DFT results

Formula	Symmetry	Case	Theory	Remark	Result
Sr2Ga3	Fdd2	-	SG4	doubtful: it includes the strain energy of another functional's geometry	ΔE$_{f}$ -0.41 eV atom⁻¹
SnNbTi$_{2}$	P4$_{2}$/mmc, No. 131	Hf-on-Nb substitution, 1 in 8	HSEsol	-	DOS within ~0.4 eV of E$_{F}$ 0.956 states/eV per atom
ZnPt$_{2}$SrGe	I$\bar{4}$m2, No. 119	-	r²SCAN+SOC	doubtful: it includes the strain energy of another functional's geometry	ΔE$_{f}$ -0.74 eV atom⁻¹
VTi$_{10}$Sb$_{5}$	C2, No. 5	neutral antisite vanadium on the Sb sublattice (next to 10 Ti), 32-atom cell	DFT-LDA	-	DOS within ~0.4 eV of E$_{F}$ 1.085 states/eV per atom
Sn$_{2}$Al$_{3}$CoSc$_{3}$	P31m, No. 157	Ga-on-Al substitution, 1 in 9	r²SCAN+SOC	doubtful: it includes the strain energy of another functional's geometry	substitution energy E$_{sub}$ 0.12 eV
Rb2NiBr5	I4mm	(100) surface, 14.9 Å film	DFT (PBEsol)	-	IP 5.90 eV
AgSi$_{2}$P$_{3}$	Cm, No. 8	-	r2SCAN meta-GGA	-	a-axis length 6.674 angstrom; b lattice parameter 11.32 angstrom; cell length c 3.694 angstrom; calculated density 3.669 g cm⁻³; average nearest-neighbor distance ⟨d$_{NN}$⟩ 2.263 angstrom; mean bond length at the Ag site for 4-fold coordination 2.474 angstrom
La$_{4}$MgCaSe$_{5}$S	Pm, No. 6	-	PET-OMat-S (machine-learned potential)	-	average volume per atom 26.5 Å³/atom